Relaxed structures from a DFT study of the aqueous oxidation of the Ge-H bond of GeH(SiH3)2-H (a cluster model of SiGe) by ClO⁻; 3 further explicit waters, one-step oxidation

They can include metastable forms and fragments. Learned potentials proposed many of the starting structures.

The reactants' complex (1 Cl, 1 Ge, 14 H, 4 O and 2 Si atoms, charge -1, singlet), relaxed in B3LYP-D4 in a continuum of water:
22
pbc="F F F"
Si 1.824 -1.486 1.047
Ge -0.253 -1.96 -0.038
Si -2.113 -1.081 1.178
H -0.246 -1.417 -1.483
O 0.462 2.064 -0.824
Cl 0.69 3.601 -1.523
O -1.863 1.168 -1.778
O 0.243 2.472 1.798
O 2.134 0.422 -2.1
H 2.012 -0.026 1.227
H 1.828 -2.128 2.389
H 2.968 -2.029 0.269
H -0.417 -3.495 -0.137
H -1.901 0.348 1.519
H -2.271 -1.84 2.448
H -3.373 -1.203 0.4
H -0.99 1.497 -1.417
H -1.691 0.243 -2.009
H 0.318 2.305 0.814
H -0.482 1.898 2.086
H 1.506 1.03 -1.613
H 1.615 -0.381 -2.254

The products' complex (1 Cl, 1 Ge, 14 H, 4 O and 2 Si atoms, charge -1, singlet), relaxed in B3LYP-D4 in a continuum of water:
22
pbc="F F F"
Si -0.189 0.165 3.216
Ge 0.048 1.345 1.14
Si 2.302 1.868 0.504
H -0.197 -0.623 -0.21
O -0.638 0.264 -0.183
Cl -0.898 -2.39 -3.363
O -2.912 -0.795 -1.414
O 0.471 -2.206 -0.548
O 0.071 0.641 -2.866
H -1.614 -0.184 3.447
H 0.614 -1.084 3.167
H 0.297 1.01 4.338
H -0.875 2.579 1.065
H 2.316 2.545 -0.818
H 3.091 0.613 0.414
H 2.925 2.76 1.516
H -2.221 -0.325 -0.898
H -2.387 -1.32 -2.055
H 0.086 -2.881 0.031
H 0.058 -2.366 -1.432
H -0.16 0.649 -1.91
H -0.187 -0.264 -3.142
